Simulation summary

Task: estimate the r²SCAN result for monoclinic LiPd4O5 (space group P2/m).
Answer: shear elastic modulus 37 GPa and elastic modulus 103 GPa

Task: estimate the PBEsol result for rhombohedral RuCu2Al4 (space group R-3m).
Answer: shear elastic modulus 82 GPa and elastic modulus 204 GPa

Task: estimate the r2SCAN+rVV10 result for monoclinic BiScSe3 (space group P21/m).
Answer: shear elastic modulus 20 GPa and elastic modulus 50 GPa

Q: What does r2SCAN+rVV10 give for tetragonal Ba4In2Te2Se5 (space group P4/mbm)?
A: The shear elastic modulus is 18 GPa and the elastic modulus is 46 GPa.